monoclinic Cu₂CoIrS₄ (Pm, monoclinic) by r2SCAN (remark: doubtful) => interaxial angle β in the conventional cell 107.0 °
monoclinic AgGaS₂O₈ (C2/m, monoclinic) by r2SCAN (remark: doubtful: two programs disagree under PBEsol) => interaxial angle β in the conventional cell 91.58 °